SrAl2S2Se2 in Cccm / HSE / ΔHf: -1.5 eV atom⁻¹
ordered Mg0.25Zn0.25Cd0.5Te in Amm2, orthorhombic / r²SCAN / ΔHf: -0.7 eV atom⁻¹
Au2SnGeAs2 in P1 / GGA-PBEsol / ΔHf: -0.1 eV atom⁻¹
Ti5Ru3 in P4/mmm / HSE / ΔHf: -0.7 eV atom⁻¹
CaRuIrSi2 in I-4m2, tetragonal / r²SCAN / ΔHf: -0.9 eV atom⁻¹
RuCuSn in P4/nmm, tetragonal / vdW-DF-cx (remark: doubtful: it includes the strain energy of another functional's geometry) / ΔHf: 0.1 eV atom⁻¹
Sc2AsS in P63/mmc, hexagonal / PET-OMat-S (machine-learned potential) / ΔHf: -1.6 eV atom⁻¹
V3Cr in P4/mmm, tetragonal / RPA@r²SCAN / ΔHf: 0.0 eV atom⁻¹
CaGa3Al4 in P4/mmm, tetragonal / GGA-PBEsol / ΔHf: -0.2 eV atom⁻¹
NbAg4 in I4/m / PET-OMat-S (machine-learned potential) / ΔHf: 0.3 eV atom⁻¹
TaRuNiCu in I-4m2 / r²SCAN-L / ΔHf: -0.2 eV atom⁻¹
Pb2ZnSnSe4 in R-3m, rhombohedral / GGA-PBEsol / ΔHf: -0.5 eV atom⁻¹
Rb3RhH6 in Fm-3m, cubic / r²SCAN / ΔHf: -0.4 eV atom⁻¹
Sr2GaBiO6 in C2/m / r²SCAN+D3(BJ) (remark: doubtful: it includes the strain energy of another functional's geometry) / ΔHf: -2.2 eV atom⁻¹
TaMo2S5Se in P3m1 / LDA (remark: doubtful: it includes the strain energy of another functional's geometry) / ΔHf: -1.1 eV atom⁻¹
ordered Ba0.5Sr0.5Ga in P4/mmm, tetragonal / PET-MAD-S 1.6 (machine-learned potential) / ΔHf: -0.4 eV atom⁻¹